DFT results

Crystal & Space group & System & Theory & Remark & Result \\
\hline
tetragonal YCr2Si2 & I4/mmm & - & SCAN & - & density of states within about 0.2 eV of the Fermi energy 0.397 states/eV per atom; largest on-site spin moment 3.221 μ_B \\
tetragonal LaAu4Al3 & P4/mmm & at the lattice parameters of LaAu4Ga3 & PBEsol & doubtful & density of states within about 0.2 eV of the Fermi energy 0.524 states/eV per atom \\